## Cl on O's site in amorphous InGaZnO4, at an O site originally bonded to Ga at 1.89 Å, Ga at 1.89 Å, In at 2.20 Å
DFT-HSE06 results
remark: a learned potential made the glass; not checked against measurements; one site in one model
O-vacancy filling reaction energy vs. ½Cl2 (q_empty = 0, q_filled = +1, EF at CBM, favorable below zero): -1.55 eV
O-vacancy filling reaction energy vs. ½Cl2 (q_empty = +2, q_filled = +1, EF at CBM, favorable below zero): -0.74 eV

## clean Si0.25Ge0.75(001)-2×1, band of the antisymmetric Si-H stretch of SiH3 bonded to Si (one mode per cell) at the reacting site after the step SiH4(g) → SiH3* + H* (at the two atoms of one dimer (bare Si and bare Si)), 2.5 nm² supercell
DFT-PBEsol results
remark: the product may have lower forms
bond length averaged over the stretching bonds: 1.500 Å

## 7 at.% F-doped silica glass (SiOF) modeled as Si36F8O68, reaction Si-O + H2 → Si-H + H-O of one molecule with one Si-O bond, for one 1.62 Å bond between the attacked Si (bound to 1 F, 3 O) and the leaving O (bound to 2 Si, bond angle 122°), selected for a low-energy transition state
r²SCAN+rVV10 results
remark: this method missed its lab check on reaction energies; the glass is a bond-switching model
overall reaction energy from the free gas molecule and guest-free glass to the product (negative if downhill): 1.13 eV

## amorphous In-Ga oxide (In:Ga = 1:5), Ga atom (bonded to 4 O at 1.83 to 1.89 Å) (the highest in coupling of 3 such), defect-free, quenched sample 1
DFT-r2SCAN results
remark: such values missed their lab check; a learned potential made the glass
⁷¹Ga quadrupolar coupling constant C_Q: 17.8 MHz
electric-field-gradient (EFG) asymmetry η: 0.40

## the gas-phase dissociation AsH2(OtBu)⁺ → AsH2 + OtBu⁺ (rearranged)
ωB97M-V//ωB97X-D3(BJ) results
remark: not checked against measurements; the ion is at best metastable
fragmentation energy at 0 K: -0.12 eV

## Ru atom dissolved interstitially in amorphous Al3O3N, q = +3, average of the lowest-energy sites of the cells
DFT-r2SCAN results
remark: this method missed its lab check; a learned potential made the glass
nearest-neighbor distance of Ru: 1.92 Å

## SiH(NMe2)3 adsorbed on bare NiSi(010), in the setting Pnma, whose b is the shortest axis, non-dissociative adsorption, θ = 0.89 nm⁻²
r²SCAN+rVV10 results
remark: not checked against measurements; the thin slab distorts; the surface is metastable, as it has a lower form; at best metastable, as a reacted form is lower in r2SCAN+rVV10
adsorption energy, defined as E(adsorbate/surface) − E(surface) − E(free adsorbate): -1.95 eV

## the reaction cyclo[CH(SiCl2)CHCHCHCH]* → cyclo[CH(SiCl)CHCHCHCH]* + Cl* on Si-terminated MnP-type RhSi(011) (axes b < a < c)
optB88-vdW//rev-vdW-DF2 results
remark: not checked against measurements
surface reaction energy ΔE, each adsorbate in its own cell: 0.10 eV